First-principles data

With DFT (r2SCAN), we obtain for PtRh₃V₂ (space group #65) (+3% shear, axes [010] and [001]) an avg. NN distance rNN of 2.619 Å, a minimum distance from Pt to its nearest neighbors of 2.674 Å and a largest Pt–ligand distance in the first coordination shell of 2.715 Å.
Calculations on Tl8Al (space group I4/mmm) (on the lattice of In8Al) with DFT (PBEsol) yield an avg. NN distance rNN of 3.181 Å and an average nearest-neighbor distance at the 12-coordinate Tl site of 3.279 Å.
Calculations on Si₂CO₆ (space group #5) ((001) plane strained biaxially by +1.5%, remaining dimensions unchanged) with DFT (PBEsol) yield an avg. NN distance rNN of 1.491 Å, a minimum distance from C to its nearest neighbors of 1.391 Å and a largest C–ligand distance in the first coordination shell of 1.391 Å.
With DFT (PBEsol), we obtain for Mn₃Sn₂S₃Se₂ (space group #160) (using the Sn₂Cd₃S₃Se₂ cell parameters) an avg. NN distance rNN of 2.567 Å and an average nearest-neighbor distance at the 4-coordinate Mn site of 2.522 Å.